crystal	symmetry	system	functional	work function φ [eV]
SrPdP (11-20) surface	P63/mmc, no. 194	4.1 Å thick	DFT-PBEsol	3.2